Calculated properties

r2SCAN meta-GGA gives Ti2Mo4Si5 in C2/c a lattice parameter along the a axis of 9.219 Å, a b lattice parameter of 16.34 Å and a unit-cell edge length c of 5.037 Å.
GGA-PBEsol predicts that As2Sc3(010) in #62 (3.9 Å film) has a surface energy γ of 1.55 J m-2.